DFT results

Within DFT (r2SCAN), a Zn atom (bonded to 4 O; 3.32 Å from the defect) at interstitial H (charge -1; as H on metal; nearest metals Zn at 1.7 Å, Zn at 1.7 Å, Zn at 2.6 Å, Zn at 2.8 Å and Zn at 3.3 Å) in amorphous InGaZnO4 (remark: such values missed their lab check; a learned potential made the glass; usually not the lowest form at this charge; includes a lasting rearrangement of the glass) is found to have a ⁶⁷Zn quadrupole coupling C_Q (eQV_zz/h) of 20.5 MHz and an asymmetry parameter η of the electric field gradient tensor of 0.82.